Q: What does PBEsol+DMFT give for ZrMo<sub>3</sub>V<sub>2</sub>N<sub>6</sub> [No. 156]?
A: The highest long-lived on-site d-electron moment in the paramagnetic (PM) phase is 0.369 μB, the largest instantaneous d-shell magnetic moment is 1.755 μB and the quasiparticle mass enhancement is 1.308.

Task: estimate the GGA-PBEsol result for Mn<sub>5</sub>Pt [No. 189].
Answer: second-order elastic constant C<sub>33</sub> 589.9 GPa, second-order elastic constant C<sub>44</sub> 161.7 GPa, Poisson's ratio (Voigt–Reuss–Hill average) 0.289, polycrystalline P-wave velocity 6.630 km/s, aggregate shear-wave velocity V<sub>S</sub> 3.610 km/s and elastic-constant Debye temperature T<sub>D</sub> 537.7 K